Simulation summary

[r2SCAN+rVV10] single Ta adatom on clean Ge(100)-p(2×2) with buckled dimers (remark: may depend on the cell and k-mesh): distance to the nearest Ge atom (at the easiest hop's saddle) = 2.46 Å, height above the clean surface's outermost atom (at the easiest hop's saddle) = 0.83 Å, Bader charge (at the easiest hop's saddle) = 0.79 e, magnitude of its Hirshfeld spin moment (at the easiest hop's saddle) = 1.92 μB